Simulation summary

bare (10-10) face of AlN, surface Al atom (bonded to 3 N, and to Cl of the adsorbate; level with the adsorbate-free surface's top heavy atom; Al-N 1.78 to 1.90 Å, Al-adsorbate Cl 2.35 Å; one of 2 alike) beside intact adsorbed ZrCl4, adsorbed at an areal density of 1.08/nm²; HSE06 ΔSCF on r²SCAN+rVV10 geometries (remark: its lab check passed, but had no case like this); E_B(Al 2p3/2) − E_B(substrate Al 2p3/2) 0.57 eV